First-principles data

1. YGaAl2N4 (P-42m, #111): PBEsol average electron effective mass 0.23 m_e
2. HfZrTi2N4 (Pmmm, #47), under biaxial strain of +0.8% in the (010) plane: PBEsol average volume per atom 10.7 A^3/atom
3. BiTiO3 (Pm-3m, #221): PBEsol ρ 8.392 g/cm³, ⟨dNN⟩ 2.123 Å, a-axis lattice constant 3.922 Å, mean bond length between the Ti site and its 6 nearest neighbours 1.961 Å
4. Fe6Co5Ni (Pmmm, #47): MACE-MPA-0 (machine-learned potential) Hill shear modulus 95.97 GPa, Young's modulus (Voigt–Reuss–Hill average) 248.4 GPa, Hill-averaged Poisson ratio 0.294, polycrystalline longitudinal sound velocity 6.352 km s⁻¹, shear sound speed (polycrystalline) 3.430 km s⁻¹, elastic-constant Debye temperature TD 502.4 K